Computed values

Q: What does PBEsol give for the (110) surface of AgAsO3 (C2/m) (8.2 Å film)?
A: The surface formation energy is 0.65 J m⁻².

Q: What does rev-vdW-DF2 give for La$_{4}$MoS$_{2}$SeTe$_{8}$ (Cm)?
A: The spin polarization P close to the Fermi level is -10.63 % and the largest local spin magnetic moment μ$_{spin}$ is 0.677 μ_B.

Q: What does r2SCAN give for As$_{2}$B$_{5}$N$_{3}$ (Cm)?
A: The a-axis length is 9.544 Å, the b is 2.905 Å and the c lattice constant is 7.157 Å.

Q: What does HSE06 give for Cu2Pd3O8 (Imm2)?
A: The heat of formation is -0.14 eV per atom.

Q: What does optB88-vdW give for Sn$_{In}$ in InLaZn (P6$_{3}$mc) (1 in every 8 substituted)?
A: The density of electronic states g(E) within roughly 0.4 eV on either side of the Fermi level is 0.446 states/eV per atom.

Q: What does r2SCAN give for FeTaZr$_{2}$ (P4mm)?
A: The a-axis length is 3.140 Å, the c lattice constant is 7.556 Å, the calculated density is 9.346 g/cm3, the average nearest-neighbor distance ⟨d$_{NN}$⟩ is 2.772 Å and the min. internuclear distance is 2.606 Å.

Task: estimate the r2SCAN result for Se$_{Sb}$ in As$_{3}$SbSi$_{2}$Zn$_{2}$ (C2) (1 in every 4 substituted).
Answer: substitutional energy 0.08 eV

Task: estimate the MS-PBEl result for B$_{4}$Co$_{4}$La (P4$_{2}$/n).
Answer: density of electronic states g(E) within roughly 0.4 eV on either side of the Fermi level 0.516 states/eV per atom

Task: estimate the PBEsol result for Mg$_{2}$NiRhSb$_{2}$ (C2/c).
Answer: density of electronic states g(E) within roughly 0.4 eV on either side of the Fermi level 0.565 states/eV per atom

Task: estimate the HSEsol result for Ti$_{Al}^{0}$ in AlNTi (I$\bar{4}$m2) (30 atoms/cell) (remark: doubtful: the average over energy may be far from the value at the Fermi level itself, and can even change the other way).
Answer: density of electronic states g(E) within roughly 0.4 eV on either side of the Fermi level 0.348 states/eV per atom

Q: What does r2SCAN give for a (11$\bar{2}$0)-oriented GaGeY surface (P3m1) (thickness t = 10.3 Å) (remark: doubtful: the cell's symmetry or starting geometry may have kept it from a lower structure)?
A: The density of electronic states g(E) within roughly 0.2 eV on either side of the Fermi level is 0.362 states/eV per atom.

Q: What does PBEsol give for a (010)-oriented AlCu$_{5}$Pt$_{6}$ surface (Cmmm) (thickness t = 11.7 Å)?
A: The density of electronic states g(E) within roughly 0.2 eV on either side of the Fermi level is 0.539 states/eV per atom.

Task: estimate the PBEsol result for the (110) surface of YNpSb2 (P4/mmm) (6.1 Å film).
Answer: net spin moment 0.99 μ_B/atom

Q: What does r2SCAN give for H$_{i}^{0}$ in SiTi$_{2}$ (P31m) (27 atoms/cell)?
A: The density of electronic states g(E) within roughly 0.4 eV on either side of the Fermi level is 0.561 states/eV per atom.

Q: What does LDA give for a neutral W-on-Ta antisite (site 1 of 2) in Ta2NbWS8 (Pmm2) (24-atom cell, from the pure elements) (remark: doubtful: it includes the strain energy of another functional's geometry)?
A: The ΔE$_{f}$ is 0.78 eV.

Q: What does PBEsol give for Mg3Sc4Al (P4/mmm)?
A: The heat of formation is -0.14 eV per atom.

Q: What does HSE06 give for V$_{O}^{0}$ in CdMgO$_{2}$ (I$\bar{4}$2d) (32 atoms/cell)?
A: The calculated width of the largest electronic gap close to E$_{F}$ is 1.689 eV and the calculated energy of the lowest unoccupied state relative to the highest occupied state is 1.689 eV.

Q: What does r2SCAN give for Sb$_{Sn}$ (site 2 of 3) in Sn$_{5}$Te$_{7}$ (P$\bar{3}$m1) (1 in every 15 substituted) (remark: doubtful: it includes the strain energy of another functional's geometry)?
A: The substitutional energy is 0.31 eV.

Task: estimate the r2SCAN+rVV10 result for Cd$_{Si}$ in pyrite-type N$_{2}$Si (1 in every 16 substituted).
Answer: net spin magnetic moment per cell 2 μ_B and largest local spin magnetic moment μ$_{spin}$ 0.249 μ_B

Task: estimate the LDA result for the (111) surface of USn3 (Pm-3m) (5.2 Å film) (remark: not the ground state; doubtful).
Answer: net spin moment 0.61 μ_B/atom

Q: What does HSEsol give for a (110)-oriented B2 CuGd surface (thickness t = 7.3 Å)?
A: The calculated E$_{g}$ is 0.00 eV.

Task: estimate the SCAN+rVV10 result for the (110) surface of TiRhAs (F-43m) (10.3 Å film).
Answer: E$_{vac}$ − E$_{CBM}$ 4.17 eV

Q: What does SCAN+rVV10 give for the (100) surface of FePt2Ga (I4/mmm) (7.8 Å film)?
A: The work function φ is 5.15 eV.

Task: estimate the HSEsol result for a (10$\bar{1}$0)-oriented GaNiPtSc surface (P6$_{3}$mc) (thickness t = 14.4 Å).
Answer: density of electronic states g(E) within roughly 0.2 eV on either side of the Fermi level 0.468 states/eV per atom